Calculated properties

| formula | space group | case | theory | surface energy σ [J/m²] |
|---|---|---|---|---|
| strontium phosphide Sr5P8 | C2/m | (10-1) surface plane | r²SCAN | 0.57 |